First-principles data

Crystal  Symmetry  System  Functional  Remark  ¹⁷⁷Hf isotropic hyperfine parameter a$_{iso}$ [MHz]  Dipolar ¹⁷⁷Hf hyperfine coupling constant T (A∥ = a$_{iso}$ + 2T) [MHz]
ordered Hf$_{0.5}$Zr$_{0.5}$O$_2$  No. 7  defect pair of a scandium-on-hafnium substitution and a scandium-on-hafnium substitution, polar orthorhombic phase, Hf and Zr in alternate (001) planes, charge -1, spin 1/2, about C1 symmetry, nucleus: Hf with 7 O at 2.03 to 2.28 Å, 4.67 Å from the atom with the most spin  HSE  this charge is never the stable one; the isotropic part lacks core polarization  4.56  1.04
HfO2  Pca21  Ti on Hf's site next to Y on Hf's site, charge 0, spin 1/2, about C1 symmetry, nucleus: Hf with 7 O at 2.08 to 2.20 Å, 2.13 Å from the atom with the most spin  HSE  hardly checked against measurements for such a metal; a lower, rearranged state exists; the electron may be partly the host's own; the isotropic part lacks core polarization  -16.9  -0.53
zircon-type HfSiO$_4$  -  defect pair of a nitrogen-on-oxygen substitution and antisite silicon on the hafnium sublattice, charge 0, spin 1/2, about Cs symmetry, nucleus: Hf with 7 O at 2.11 to 2.25 Å and 1 N at 2.41 Å, 2.41 Å from the atom with the most spin  HSE  the isotropic part lacks core polarization  -13.1  -0.66
α-quartz SiO2  P3221  Hf on Si's site next to Sn on Si's site, charge -1, spin 1/2, about C1 symmetry, nucleus: Hf with 4 O at 1.87 to 1.94 Å, part of the defect, 3.49 Å from the atom with the most spin  PBEsol on HSE06 geometries  a lower, rearranged state exists; the isotropic part lacks core polarization  10.3  0.32
α-Al2O3  R-3c  Ge on Al's site next to Hf on Al's site, charge +1, spin 1/2, about C3 symmetry, nucleus: Hf with 6 O at 2.03 to 2.06 Å, part of the defect, 2.78 Å from the atom with the most spin  HSE  this charge is never the stable one; the isotropic part lacks core polarization  -15.1  0.43